{"compound": "product complex of the gas-phase ligand exchange PtH2(CH3)Cp + AlH3 → PtH3Cp + AlH2(CH3)", "system": "calculated as a singlet", "method": "PBE0-D3(BJ)//ωB97X-D3(BJ)", "remark": "not checked against measurements", "enthalpy minus the summed enthalpies of the isolated reactants, all at 298 K [kJ mol⁻¹]": -125.2}
{"compound": "the product complex of the gas-phase ligand exchange BCl2CH2CH3 + Zn(C2H5)2 → BCl(CH2CH3)2 + Zn(C2H5)Cl", "system": "singlet", "method": "ωB97M-V//ωB97X-D3(BJ)", "remark": "not checked against measurements", "enthalpy minus the summed enthalpies of the isolated reactants, all at 298 K [kJ mol⁻¹]": -130.8}
{"compound": "exit-channel complex of the protolysis Pt(CH2CHCH2)2(g) + CH3SH(g) → Pt(CH2CHCH2)(CH3S)(g) + CH3CHCH2(g)", "system": "calculated as a singlet", "method": "ωB97M-V//ωB97X-D3(BJ)", "remark": "not checked against measurements", "enthalpy minus the summed enthalpies of the isolated reactants, all at 298 K [kJ mol⁻¹]": -91.8}
{"compound": "the reactant complex of the gas-phase ligand exchange MoOF4 + Zn(C2H5)2 → MoO(C2H5)F3 + Zn(C2H5)F", "system": "singlet", "method": "PW6B95-D3(BJ)//ωB97X-D3(BJ)", "remark": "not checked against measurements", "enthalpy minus the summed enthalpies of the isolated reactants, all at 298 K [kJ mol⁻¹]": -28.6}
{"compound": "reactant-side complex (gas-phase ligand exchange, ReCl5 + AlI3 → ReCl4I + AlClI2)", "system": "S = 1", "method": "ωB97M-V//ωB97X-D3(BJ)", "remark": "not checked against measurements; strong spin-orbit coupling is left out", "enthalpy minus the summed enthalpies of the isolated reactants, all at 298 K [kJ mol⁻¹]": -59.1}
{"compound": "pre-reactive complex for the oxidative addition reaction Pt(CH3)2(CO) + SiH2Cl2 → PtH(SiHCl2)(CH3)2(CO) in the gas phase", "system": "calculated as a singlet", "method": "r2SCAN-D4//ωB97X-D3(BJ)", "remark": "not checked against measurements", "enthalpy minus the summed enthalpies of the isolated reactants, all at 298 K [kJ mol⁻¹]": -48.0}
{"compound": "the product complex of the gas-phase ligand exchange ZrF4 + GeH4 → ZrHF3 + GeH3F", "system": "singlet", "method": "ωB97M-V//ωB97X-D3(BJ)", "remark": "not checked against measurements", "enthalpy minus the summed enthalpies of the isolated reactants, all at 298 K [kJ mol⁻¹]": 102.0}
{"compound": "product complex of the gas-phase reaction Mo(N(CH3)2)4 + Si(NH2)4 → Mo(NHSi(NH2)3)(N(CH3)2)3 + HN(CH3)2", "system": "singlet; second reactant: a molecular model of an amino group; surface modeled: silicon nitride", "method": "PBE0-D3(BJ)//ωB97X-D3(BJ)", "remark": "not checked against measurements", "enthalpy minus the summed enthalpies of the isolated reactants, all at 298 K [kJ mol⁻¹]": -24.3}
{"compound": "product complex of the gas-phase ligand exchange Ta((CH3)3CN)(N(CH3)2)3 + Al(CH3)3 → Ta((CH3)3CN)(N(CH3)2)2(CH3) + Al(N(CH3)2)(CH3)2", "system": "calculated as a singlet", "method": "r2SCAN-D4//ωB97X-D3(BJ)", "remark": "not checked against measurements", "enthalpy minus the summed enthalpies of the isolated reactants, all at 298 K [kJ mol⁻¹]": -163.6}
{"compound": "exit-channel complex of the gas-phase WH2(O)F2 + BH3 → WH3(O)F + BH2F ligand exchange", "system": "calculated as a singlet", "method": "PBE0-D3(BJ)//ωB97X-D3(BJ) (ωB97X-V for some structures)", "remark": "not checked against measurements", "enthalpy minus the summed enthalpies of the isolated reactants, all at 298 K [kJ mol⁻¹]": -129.0}
{"compound": "product complex of the gas-phase protolysis Rh(CH2CHCHCH2)Cp + HI → Rh(CH2CHCHCH2)I + CpH", "system": "calculated as a singlet", "method": "PBE0-D3(BJ)//ωB97X-D3(BJ)", "remark": "not checked against measurements", "enthalpy minus the summed enthalpies of the isolated reactants, all at 298 K [kJ mol⁻¹]": -54.7}
{"compound": "reactant complex of the gas-phase abstraction Rh(EtCp)(CO)2 + CH3 → Rh(cyclo[C(CH2CH2)CHCHCHCH])(CO)2 + CH4", "system": "total electron spin 1/2", "method": "ωB97M-V//ωB97X-D3(BJ)", "remark": "not checked against measurements", "enthalpy minus the summed enthalpies of the isolated reactants, all at 298 K [kJ mol⁻¹]": -3.2}
{"compound": "reactant complex of the gas-phase oxidative addition Rh(EtCp) + H2S → RhH(EtCp)(SH)", "system": "S = 1", "method": "ωB97M-V//ωB97X-D3(BJ)", "remark": "not checked against measurements", "enthalpy minus the summed enthalpies of the isolated reactants, all at 298 K [kJ mol⁻¹]": -94.7}
{"compound": "intermediate complex in the ligand exchange Sc(CH3)2Br + Al(CH3)3 → Sc(CH3)3 + Al(CH3)2Br in the gas phase", "system": "on the singlet surface, new bonds made with the old ones still present", "method": "PBE0-D3(BJ)//ωB97X-D3(BJ)", "remark": "not checked against measurements", "enthalpy minus the summed enthalpies of the isolated reactants, all at 298 K [kJ mol⁻¹]": -138.9}
{"compound": "intermediate of the gas-phase ligand exchange Hf(CH3O)4 + SiH3N(CH3)2 → Hf(N(CH3)2)(CH3O)3 + SiH3OCH3", "system": "on the singlet surface, new bonds made with the old ones still present", "method": "ωB97M-V//ωB97X-D3(BJ)", "remark": "not checked against measurements", "enthalpy minus the summed enthalpies of the isolated reactants, all at 298 K [kJ mol⁻¹]": -58.7}
{"compound": "product complex of the gas-phase ligand exchange Sn(N(CH3)2)4 + Zn(C2H5)2 → Sn(N(CH3)2)3(C2H5) + Zn(N(CH3)2)(C2H5)", "system": "calculated as a singlet", "method": "ωB97M-V//ωB97X-D3(BJ)", "remark": "not checked against measurements", "enthalpy minus the summed enthalpies of the isolated reactants, all at 298 K [kJ mol⁻¹]": -108.6}
{"compound": "pre-reactive complex for the protonolysis reaction Nb(NH2)Cl4 + NH3 → Nb(NH2)2Cl3 + HCl in the gas phase", "system": "calculated as a singlet", "method": "PBE0-D3(BJ)//ωB97X-D3(BJ)", "remark": "not checked against measurements", "enthalpy minus the summed enthalpies of the isolated reactants, all at 298 K [kJ mol⁻¹]": -84.3}
{"compound": "gas-phase pre-insertion complex of MoBr4 and SiH2 leading to Mo(SiH2Br)Br3", "system": "S = 1", "method": "r2SCAN-D4//ωB97X-D3(BJ)", "remark": "not checked against measurements", "enthalpy minus the summed enthalpies of the isolated reactants, all at 298 K [kJ mol⁻¹]": -113.0}
{"compound": "the reactant complex of the gas-phase reaction Hf(CH3CH(CH3)O)4 + SiH3NHSiH3 → Hf(CH3CH(CH3)O)3(N(SiH3)2) + CH3CH(CH3)OH", "system": "singlet; second reactant: a molecular model of an imide bridge; surface modeled: silicon nitride", "method": "r2SCAN-D4//ωB97X-D3(BJ)", "remark": "not checked against measurements", "enthalpy minus the summed enthalpies of the isolated reactants, all at 298 K [kJ mol⁻¹]": -52.2}
{"compound": "exit-channel complex of the gas-phase MoO2(CH3)Br + Al(CH3)3 → MoO2(CH3)2 + Al(CH3)2Br ligand exchange", "system": "calculated as a singlet", "method": "PBE0-D3(BJ)//ωB97X-D3(BJ)", "remark": "not checked against measurements", "enthalpy minus the summed enthalpies of the isolated reactants, all at 298 K [kJ mol⁻¹]": -152.1}
{"compound": "reactant complex of the gas-phase abstraction Cu(Me-amd) + NH2 → Cu(CH3NC(CH2)NCH3) + NH3", "system": "doublet; Me-amd: N,N'-dimethylacetamidinate", "method": "r2SCAN-D4//ωB97X-D3(BJ)", "remark": "not checked against measurements", "enthalpy minus the summed enthalpies of the isolated reactants, all at 298 K [kJ mol⁻¹]": -270.9}
{"compound": "reactant complex of the gas-phase addition WO2Cl2 + SiH3N(CH3)2 → WO(N(CH3)2)(SiH3O)Cl2", "system": "calculated as a singlet", "method": "PW6B95-D3(BJ)//ωB97X-D3(BJ)", "remark": "not checked against measurements", "enthalpy minus the summed enthalpies of the isolated reactants, all at 298 K [kJ mol⁻¹]": -71.6}
{"compound": "reactant complex of the gas-phase abstraction Co(acac)2 + OH → Co(CH3C(O)CHC(CH2)O)(acac) + H2O", "system": "quintet; acac: acetylacetonate", "method": "PBE0-D3(BJ)//ωB97X-D3(BJ)", "remark": "not checked against measurements", "enthalpy minus the summed enthalpies of the isolated reactants, all at 298 K [kJ mol⁻¹]": -55.4}
{"compound": "reactant complex of the gas-phase ligand exchange Mo((CH3)3CN)2Cl2 + AlH3 → MoH((CH3)3CN)2Cl + AlH2Cl", "system": "calculated as a singlet", "method": "r2SCAN-D4//ωB97X-D3(BJ)", "remark": "not checked against measurements", "enthalpy minus the summed enthalpies of the isolated reactants, all at 298 K [kJ mol⁻¹]": -127.3}
{"compound": "the product complex of the gas-phase protolysis Ru(MeCp)2 + HCl → Ru(MeCp)Cl + MeCpH", "system": "singlet; MeCpH: 1-methylcyclopentadiene", "method": "PBE0-D3(BJ)//ωB97X-D3(BJ)", "remark": "not checked against measurements", "enthalpy minus the summed enthalpies of the isolated reactants, all at 298 K [kJ mol⁻¹]": 37.8}
{"compound": "intermediate of the gas-phase ligand exchange Zr(N(CH3)2)4 + BH3 → ZrH(N(CH3)2)3 + BH2N(CH3)2", "system": "on the singlet surface, new bonds made with the old ones still present", "method": "PW6B95-D3(BJ)//ωB97X-D3(BJ)", "remark": "not checked against measurements", "enthalpy minus the summed enthalpies of the isolated reactants, all at 298 K [kJ mol⁻¹]": -221.6}
{"compound": "intermediate of the gas-phase ligand exchange Rh(EtCp)(chd) + AlCl3 → Rh(chd)Cl + Al(EtCp)Cl2", "system": "singlet, with both the old and the new bonds; chd: 1,3-cyclohexadiene", "method": "ωB97M-V//ωB97X-D3(BJ)", "remark": "not checked against measurements", "enthalpy minus the summed enthalpies of the isolated reactants, all at 298 K [kJ mol⁻¹]": -42.8}
{"compound": "reactant complex of the gas-phase ligand exchange Cu(P(CH3)3)Cp + Al(CH3)3 → Cu(P(CH3)3)(CH3) + Al(CH3)2Cp", "system": "calculated as a singlet", "method": "PBE0-D3(BJ)//ωB97X-D3(BJ)", "remark": "not checked against measurements", "enthalpy minus the summed enthalpies of the isolated reactants, all at 298 K [kJ mol⁻¹]": -42.4}
{"compound": "intermediate of the gas-phase ligand exchange Rh(acac)(cod) + SiH2Cl2 → RhH(cod) + SiHCl2OC(CH3)(CHC(CH3)(O))", "system": "singlet, whose only reacting bonds are the old Rh-O and the new Rh-H, off the path; acac: acetylacetonate, cod: 1,5-cyclooctadiene", "method": "ωB97M-V//ωB97X-D3(BJ)", "remark": "not checked against measurements", "enthalpy minus the summed enthalpies of the isolated reactants, all at 298 K [kJ mol⁻¹]": -28.1}
{"compound": "intermediate of the gas-phase silylation Mo(N(CH3)2)4 + SiH2Cl2 → Mo(N(CH3)2)3(SiHCl2) + HN(CH3)2", "system": "spin singlet, having only the reactant's Mo-N and the product's H-N among the reacting bonds", "method": "PBE0-D3(BJ)//ωB97X-D3(BJ)", "remark": "not checked against measurements", "enthalpy minus the summed enthalpies of the isolated reactants, all at 298 K [kJ mol⁻¹]": 71.1}
{"compound": "intermediate complex in the ligand exchange WBr5 + AlCl3 → WBr4Cl + AlBrCl2 in the gas phase", "system": "doublet, with both the old and the new bonds", "method": "r2SCAN-D4//ωB97X-D3(BJ)", "remark": "not checked against measurements; strong spin-orbit coupling is left out", "enthalpy minus the summed enthalpies of the isolated reactants, all at 298 K [kJ mol⁻¹]": -95.6}
{"compound": "exit-channel complex of the gas-phase RhCl(CO)2 + BBr3 → RhBr(CO)2 + BBr2Cl ligand exchange", "system": "calculated as a singlet", "method": "PBE0-D3(BJ)//ωB97X-D3(BJ)", "remark": "not checked against measurements", "enthalpy minus the summed enthalpies of the isolated reactants, all at 298 K [kJ mol⁻¹]": -138.4}